Calculated properties

1. monoclinic IrNi$_5$ in C2/m, (001)-oriented surface: r²SCAN E$_{surf}$ 2.6 J/m^2
2. Sr2O(CN2) in Pnma: r²SCAN enthalpy of formation -1.6 eV atom⁻¹
3. orthorhombic Sc$_2$KF$_7$ in Cmmm, (100)-oriented surface: r²SCAN E$_{surf}$ 0.4 J/m^2
4. MnZnGe in F-43m: r²SCAN compression modulus 79 GPa